Within rVV10, ludlockite PbFe4As10O22 (remark: not the ground state) is found to have a frequency of the lowest Γ-point optical mode (negative values denote imaginary frequencies) of 36.14 cm^-1.
MgZn3Se4 (P-4m2) was studied in BLYP, where its frequency of the lowest Γ-point optical mode (negative values denote imaginary frequencies) equals 59.80 cm^-1.
Within PET-OMat-S (machine-learned potential), cubic CsVCl6 (#216) is found to have a frequency of the lowest Γ-point optical mode (negative values denote imaginary frequencies) of 32.09 cm^-1.
LiGeBiSe3 (P3m1) was studied in DFT (PBEsol), where its frequency of the lowest Γ-point optical mode (negative values denote imaginary frequencies) equals 57.62 cm^-1.
monoclinic MnCoFe2Ni2 (#10) was studied in PET-OMat-S (machine-learned potential), where its frequency of the lowest Γ-point optical mode (negative values denote imaginary frequencies) equals 126.9 cm^-1.
Within PET-OMat-S (machine-learned potential), rhombohedral Pt2AuSn4 (#166) is found to have a frequency of the lowest Γ-point optical mode (negative values denote imaginary frequencies) of 41.20 cm^-1.
tetragonal Mo2P (dimolybdenum phosphide) (#140) was studied in HSE06 hybrid DFT, where its frequency of the lowest Γ-point optical mode (negative values denote imaginary frequencies) equals 150.0 cm^-1.
orthorhombic Cs3KPd2H4 (#38) was studied in r2SCAN meta-GGA, where its frequency of the lowest Γ-point optical mode (negative values denote imaginary frequencies) equals 28.28 cm^-1.
Within SevenNet-l3i5 (machine-learned potential), rhombohedral Li3TeS3F (#160) is found to have a frequency of the lowest Γ-point optical mode (negative values denote imaginary frequencies) of 83.63 cm^-1.
Within PET-OMAD-S+D3(BJ) (machine-learned potential), triclinic C54H58Ge2 (#2) is found to have a frequency of the lowest Γ-point optical mode (negative values denote imaginary frequencies) of 27.96 cm^-1.
triclinic C24H15F6O8SbS8 (#2) was studied in rVV10, where its frequency of the lowest Γ-point optical mode (negative values denote imaginary frequencies) equals -917.8 cm^-1.
tetragonal CuAl2PSe2 (#119) was studied in DFT (PBEsol), where its frequency of the lowest Γ-point optical mode (negative values denote imaginary frequencies) equals 64.09 cm^-1.
orthorhombic IrRh2Fe3Pd2 (#69) was studied in MACE-MPA-0 (machine-learned potential), where its frequency of the lowest Γ-point optical mode (negative values denote imaginary frequencies) equals 60.56 cm^-1.
Within MACE-MPA-0 (machine-learned potential), cubic Ru11Si5 (#221) is found to have a frequency of the lowest Γ-point optical mode (negative values denote imaginary frequencies) of -98.43 cm^-1.
Within WC, Rb5AgAs2 (R-3m) is found to have a frequency of the lowest Γ-point optical mode (negative values denote imaginary frequencies) of 39.48 cm^-1.
HfCoGe2 (P4/nmm) was studied in HSE06 hybrid DFT, where its frequency of the lowest Γ-point optical mode (negative values denote imaginary frequencies) equals 97.81 cm^-1.
Within PET-OMat-S (machine-learned potential), hexagonal MgNi6As4 (#187) is found to have a frequency of the lowest Γ-point optical mode (negative values denote imaginary frequencies) of 75.23 cm^-1.
Within DFT (PBEsol), orthorhombic Ag3Cu (#59) is found to have a frequency of the lowest Γ-point optical mode (negative values denote imaginary frequencies) of 71.78 cm^-1.
Within PET-MAD-S 1.6 (machine-learned potential), MgIrLi2 (I4/mmm) is found to have a frequency of the lowest Γ-point optical mode (negative values denote imaginary frequencies) of 136.6 cm^-1.
Within MACE-MPA-0 (machine-learned potential), orthorhombic PdAu5In2 (#25) is found to have a frequency of the lowest Γ-point optical mode (negative values denote imaginary frequencies) of 34.77 cm^-1.
Within PET-OMat-S (machine-learned potential), cubic Sc4As3N (#221) is found to have a frequency of the lowest Γ-point optical mode (negative values denote imaginary frequencies) of -274.4 cm^-1.
Within PET-MAD-S 1.6 (machine-learned potential), trigonal Nb3TiC2Ge2 (#156) is found to have a frequency of the lowest Γ-point optical mode (negative values denote imaginary frequencies) of 100.4 cm^-1.
Within optB88-vdW, rhombohedral COTe (#160) (+2% [11-20] uniaxial strain, lateral dimensions fixed) (remark: doubtful: the differences between the cells may be largely numerical noise or rounding) is found to have a frequency of the lowest Γ-point optical mode (negative values denote imaginary frequencies) of 67.98 cm^-1.
Within DFT (PBEsol), monoclinic AuCoS2 (#13) is found to have a frequency of the lowest Γ-point optical mode (negative values denote imaginary frequencies) of 57.06 cm^-1.